DFT results

Task: estimate the an optimally tuned hybrid with spin-orbit coupling result for Sr3Al(BO3)3 in R-3.
Answer: theoretical band gap 8.46 eV

Q: What does HSE06 give for ZnWN2 in P63/mmc?
A: The theoretical band gap is 1.20 eV.

Q: What does HSE06 give for Cd31MoTe24Se8 in Cmm2?
A: The theoretical band gap is 0.61 eV.

Task: estimate the HSE06 result for ScSnS2Br in Pnma.
Answer: theoretical band gap 2.49 eV

Q: What does r²SCAN give for La2CdAsP3 in P21?
A: The theoretical band gap is 0.21 eV.

Task: estimate the HSE06 result for LiP3H2 in Cc.
Answer: theoretical band gap 2.78 eV

Q: What does HSE06 give for CuTiTaO5 in Pnma?
A: The theoretical band gap is 2.33 eV.

Q: What does r²SCAN give for Cd2Al2S5 in P-3m1?
A: The theoretical band gap is 1.65 eV.

Q: What does HSE06 give for Mg6Sn10IrSbO30 in Cm?
A: The theoretical band gap is 1.49 eV.

Q: What does HSE06 give for InSiS3 in R-3?
A: The theoretical band gap is 2.20 eV.

Q: What does PBE0 give for La2HfSi2O8F2 in P-1?
A: The theoretical band gap is 7.58 eV.

Q: What does r²SCAN give for ScCu in Pnma?
A: The theoretical band gap is 0.00 eV.
Measurements on ScCu (CsCl type, Pm-3m) find a band gap of 0 eV (a metal, no gap).